Q: What does RPBE//r2SCAN+rVV10 give for the reaction Al* + F* + SiI4(g) → AlI* + SiFI3(g) at a top Al atom (originally bonded to 3 F and 3 O) on (0001) surface of fluorinated α-Al2O3, 10.2 F atoms/nm² (in a rebuilt form of the surface, 1.37 nm² cell) (remark: not checked against measurements; the starting site has a lower form; the surface has many rebuilt forms, and lower ones may exist)?
A: The reaction energy of ligand uptake is 0.08 eV.

Task: estimate the r2SCAN+rVV10 result for the reaction ZnCl2* + NH3(g) → ZnCl2(NH3)* at a top Zn atom (originally bonded to 3 O) on bare (10-10) face of hexagonal wurtzite ZnO (1.34 nm² cell) (remark: not checked against measurements; a state may be metastable).
Answer: reaction energy of ligand uptake -1.17 eV

Q: What does RPBE//r2SCAN+rVV10 give for the reaction ZrCl2* + F* + SiCl4(g) → ZrCl3* + SiFCl3(g) at a top Zr atom (originally bonded to 6 F) on β-ZrF4(100) (1.54 nm² cell) (remark: not checked against measurements; a state may be metastable)?
A: The reaction energy of ligand uptake is 0.33 eV.

Task: estimate the r2SCAN+rVV10 result for the reaction Ag* + Cl* + CH4(g) → Ag(CH3)* + HCl(g) at a top Ag atom (originally bonded to 4 Cl) on (100) AgCl surface (1.81 nm² cell) (remark: not checked against measurements; includes a rearrangement of the surface; the whole slab distorted, so it may not be the real surface).
Answer: reaction energy of ligand uptake 2.01 eV

Q: What does RPBE//r2SCAN+rVV10 give for the reaction Ga(py)* + pyridine(g) → Ga(py)2* (py = pyridine) at a top Ga atom (originally bonded to 3 F and 2 O) on surface-fluorinated β-Ga2O3(010), 11.6 F nm⁻² (1.37 nm² cell) (remark: not checked against measurements; a state may be metastable; crowded by its periodic images; the surface is metastable, as it has a lower form)?
A: The reaction energy of ligand uptake is 0.46 eV.

Task: estimate the ωB97M-V//r2SCAN+rVV10 result for the reaction Li* + F* + Hhfac(g) → Li(hfac)* + HF(g) at a top Li atom (originally bonded to 5 F) on (100) LiF surface (1.18 nm² cell) (remark: not checked against measurements).
Answer: reaction energy of ligand uptake 0.61 eV

Task: estimate the ωB97M-V//r2SCAN+rVV10 result for the reaction Hf(hfac)* + Hhfac(g) → Hf(hfac)2* + H* (on O) at a top Hf atom (originally bonded to 5 O) on bare amorphous HfO2 (1.19 nm² cell) (remark: not checked against measurements; a state may be metastable; crowded by its periodic images; one patch of a glass that a learned potential made).
Answer: reaction energy of ligand uptake -1.55 eV

Q: What does HSE06-D3(BJ)//r2SCAN+rVV10 give for the reaction ZrCl2* + F* + SiCl4(g) → ZrCl3* + SiFCl3(g) at a top Zr atom (originally bonded to already come out onto the surface, 6.4 Å from its site, and has 6 F) on fluorinated monoclinic ZrO2(-111) surface at a F coverage of 18.0 nm⁻² (in a rebuilt form of the surface, 1.33 nm² cell) (remark: not checked against measurements; the surface has many rebuilt forms, and lower ones may exist; the surface is metastable, as it has a lower form)?
A: The reaction energy of ligand uptake is -0.29 eV.

Task: estimate the RPBE//r2SCAN+rVV10 result for the reaction AlH* + F* + SiH4(g) → AlH2* + SiH3F(g) at a top Al atom (originally bonded to 5 F) on (11-20)-oriented α-AlF3 (1.39 nm² cell) (remark: not checked against measurements).
Answer: reaction energy of ligand uptake 0.89 eV

Task: estimate the rev-vdW-DF2//r2SCAN+rVV10 result for the reaction In(C2H5)2* + F* + Zn(C2H5)2(g) → In(C2H5)3* + ZnF(C2H5)(g) at a top In atom (originally bonded to 3 O and 3 F) on In2O3(111) (bixbyite, Ia-3, fluorinated surface, 3.4 F/nm²) (1.78 nm² cell) (remark: not checked against measurements; a state may be metastable).
Answer: reaction energy of ligand uptake 1.08 eV

Q: What does rev-vdW-DF2//r2SCAN+rVV10 give for the reaction Zr(acac)2* + F* + Hacac(g) → Zr(acac)3* + HF(g) at a top Zr atom (originally bonded to 6 F) on β-ZrF4 (-111) surface (1.80 nm² cell) (remark: not checked against measurements)?
A: The reaction energy of ligand uptake is 0.16 eV.

Q: What does RPBE//r2SCAN+rVV10 give for the reaction Ni* + PEt3(g) → Ni(PEt3)* at the added Ni atom (originally bonded to 4 Cl) on NiCl2(10-14) carrying one additional NiCl2 formula unit (1.44 nm² cell) (remark: not checked against measurements; another spin state is close in energy; its electronic state is in doubt)?
A: The reaction energy of ligand uptake is -1.20 eV.